{"compound": "Hf2ZrN2", "space_group": "R3m", "system": "neutral vacant Hf site (Va(Hf)) (site 2 of 2), calculated in a cell of 35 atoms", "method": "r2SCAN", "remark": "doubtful: the average over energy may be far from the value at the Fermi level itself, and can even change the other way", "density of states N(E) averaged over approximately E_F ± 0.4 eV [states/eV per atom]": 0.487}
{"compound": "SrCaCr2O8", "space_group": "I-4m2", "method": "PBEsol", "formation energy from the elements [eV atom⁻¹]": -2.43}
{"compound": "Sn6GeSi5", "space_group": "Pm", "system": "Al substituting for Sn (Al(Sn)) (site 3 of 6), substitution level 1/12", "method": "PET-OMat-S (machine-learned potential)", "substitutional energy [eV]": 0.03}
{"compound": "Hf5CN4(100) surface", "space_group": "C2/m", "system": "t_film = 13.9 Å", "method": "HSE06", "calculated band gap [eV]": 0.00}
{"compound": "HfSb2(101) surface", "space_group": "I4/mcm", "system": "t_film = 9.0 Å", "method": "r2SCAN+SOC", "WF [eV]": 4.85}
{"compound": "FePdAl2(110) surface", "space_group": "P4/mmm", "system": "t_film = 6.2 Å", "method": "AM05", "density of states N(E) averaged over approximately E_F ± 0.2 eV [states/eV per atom]": 0.953, "spin polarization near E_F [%]": -51.43, "highest spin magnetic moment among all atomic sites [μB]": 1.720}
{"compound": "CaLaPt2Ni6B2", "space_group": "P6/mmm", "system": "neutral B-on-Pt antisite, 36-atom cell, from the pure elements", "method": "r2SCAN", "ΔE_f [eV]": 2.22}
{"compound": "D88 Zr5Si3", "system": "Pt substituting for Si (Pt(Si)), substitution level 1/12", "method": "HSE12s", "density of states N(E) averaged over approximately E_F ± 0.4 eV [states/eV per atom]": 0.483}
{"compound": "LaMnRuP2", "space_group": "I-4m2", "system": "neutral vacant La site (Va(La)), 25-atom supercell, referenced to the pure elements", "method": "TM", "remark": "doubtful: it includes the strain energy of another functional's geometry", "ΔE_f [eV]": 4.78}
{"compound": "CsAuSe3", "space_group": "C2/c", "system": "(001) surface, 14.1 Å film", "method": "HISS+SOC", "calculated band gap [eV]": 2.70}
{"compound": "MgCu2GeSe4(100) surface", "space_group": "I-42m", "system": "t_film = 11.4 Å", "method": "HISS", "IP [eV]": 6.88}
{"compound": "Ca2Pt3PdSi4", "space_group": "C222", "system": "Ge substituting for Si (Ge(Si)) (site 2 of 3), substitution level 1/12", "method": "OFR2", "density of states N(E) averaged over approximately E_F ± 0.4 eV [states/eV per atom]": 0.445}